crystal & symmetry & method & width of hyperbolic range [eV] & mean interband ε2 from 800 to 2500 nm \\
\hline
La$_2$PdCu$_3$ & Pmm2, orthorhombic & r²SCAN & 0.00 & 37 \\
ScZrAl2 & Pmma & r²SCAN & 0.00 & 31 \\
EuIrIn$_4$ & Cmcm, orthorhombic & r²SCAN & 0.00 & 48 \\
LiTa$_3$B$_8$ & P6/mmm, hexagonal & r²SCAN & 0.41 & 32 \\